Computed values

| crystal | symmetry | theory | PBE magnetic anisotropy constant K [MJ/m³] | MAE per magnetic atom (PBE) [meV] | orbital moment at the site with the largest magnetic moment (PBE) [μ_B] |
|---|---|---|---|---|---|
| K2TcF6 | P-3m1 | PBE with spin-orbit coupling in second variation | 1.36 | 1.094 | -0.064 |